Computed values

| formula | space group | system | method | remark | result |
|---|---|---|---|---|---|
| subsurface interstitial P in stepped Rh(211) | - | 1.4 phosphorus atoms per nm², in the most stable of the sites lying 2.15 to 4.3 Å under the surface | rev-vdW-DF2 | this method missed its lab check on pure metals; a host atom moved far off its site; metastable, as a structure with a displaced host atom lies lower | ΔE_abs for PH₃(g) → P(abs) + 3/2 H₂(g) (negative if exothermic) 0.41 eV; energy relative to the P adatom 3.37 eV |
| second transition state in the aqueous cleavage of the Si-O bond of SiF3-OTi(OH)3 (a cluster model of a silicate of Ti) by acid hydrolysis with H3O⁺ | - | 3 further explicit waters, etchant at 1 mol/L, associative path; at this point: H transfer | B3LYP-D4/C-PCM | - | Si-O bond distance (bond to the leaving group) 1.653 angstrom; imaginary frequency magnitude 724 cm^-1 |
| gaseous InMe(NHMe) | - | name: methyl(methylamido)indium | G0W0@ωB97X-D3(BJ)//ωB97X-D3(BJ) | not checked against measurements | ionisation energy of occupied level 7, counted from the highest, degenerate levels grouped 13.8 eV; ionisation energy of occupied level 8, counted from the highest, degenerate levels grouped 13.9 eV; ionisation energy of occupied level 9, counted from the highest, degenerate levels grouped 14.0 eV; ionisation energy of occupied level 10, counted from the highest, degenerate levels grouped 14.1 eV; ionisation energy of occupied level 11, counted from the highest, degenerate levels grouped 14.4 eV; ionisation energy of occupied level 12, counted from the highest, degenerate levels grouped 15.6 eV |
| acetic acid adsorbed on fluorinated bixbyite Y2O3(111), with 9.3 F per nm² | - | coverage 0.52 per nm², reacted: split into C2H3O2 (on Y) and H (on O), 1 O-H bond opened | rev-vdW-DF2//r2SCAN+rVV10 | not checked against measurements; one of several forms of this termination; other products may be lower | reaction energy for chemisorption from the gas, with reaction at the surface (negative = exothermic) -1.41 eV |
| aqueous ionization of [La(C₄H₄O₆)(H₂O)₇]⁺ to [La(C₄H₃O₆)(H₂O)₆] and H⁺ accompanied by H₂O loss | - | ligand, in any protonation state: L-tartrate | ωB97M-V/SMD//B3LYP-D4 with 12 explicit outer waters | this method missed its lab check; the method's mean absolute error on like measurements is 1.6 log units | −log Ka at 25 °C 7.3; standard molar Gibbs energy of reaction at 25 °C 41.6 kJ mol⁻¹ |
| gaseous Ni(MeCp)(OH) | - | name: hydroxo(methylcyclopentadienyl)nickel | CCSD(T)//ωB97X-D3(BJ) | not checked against measurements | IE_v 8.08 eV; first adiabatic ionization energy 7.75 eV; VEA 0.79 eV; electron affinity (adiabatic) 1.05 eV; first VDE of the corresponding monoanion 1.81 eV |
| single Ir atom adsorbed on monolayer MoTe₂ | - | - | HSE06//r2SCAN+rVV10 | the same calculation in r2SCAN+rVV10 missed its lab check on barriers | hopping barrier along the easiest diffusion direction 1.141 eV |
| a-In–Ga–Zn–O with cation ratio In:Ga:Zn = 2:3:1 | - | O atom (bonded to 1 In, 1 Ga and 1 Zn at 1.89 to 2.07 Å), defect-free quenched configuration #5 | HSE06 on r2SCAN geometries | such values missed their lab check; a learned potential made the glass | ¹⁷O quadrupolar coupling constant C_Q 5.06 MHz |
| non-crystalline SiC hydrogenated to 42 at.% H (cell formula Si₄₀C₄₄H₆₀) | - | reaction Si-H + HBr → Si-Br + H2 of one molecule with one Si-H bond, one 1.48 Å bond chosen as representative, whose attacked Si has 1 H, 1 C and 2 Si neighbours and whose leaving H has 1 Si | rev-vdW-DF2 on r2SCAN+rVV10 geometries | barely checked against measurements; the glass is a bond-switching model; probably about 0.2 eV too low, to judge by coupled cluster on molecules; the highest of 2 saddles; includes a lasting rearrangement of the glass; a higher saddle may lie on the way | ΔE‡ (relative to the separated gas molecule and glass) 1.60 eV |
| luzonite Ga3AlAs4 | P-43m | Ca on Ga's site, an ordered alloy | r2SCAN with HSE06 band edges | unreliable, as a larger cell changes the relaxation energy greatly; this method missed its lab check on levels | relaxation energy for electron capture in charge state 0 0.23 eV; mean phonon energy ħω for electron capture at q = 0 19 meV |
| 2H-aluminium nitride | - | pair made of C replacing N and Ca replacing Al, charge +1, spin 1/2, about Cs symmetry, nucleus: N with 3 Al at 1.90 to 1.94 Å and 1 Ca at 2.23 Å, with the most spin | HSE06 | this charge is never the stable one | p contribution to the site's PAW-sphere spin magnetisation 0.486 electrons |
| platinum dialuminide | Fm-3m, cubic | interstitial C atom, energetically preferred site, relative to C in diamond | RPBE on rescaled r2SCAN geometries | not checked against measurements; the lowest interstitial has a host atom off its site, which may take a high barrier to reach; in the undisturbed crystal it would dissolve less, bind to vacancies more strongly and perhaps move faster | heat of solution without zero-point correction 2.28 eV |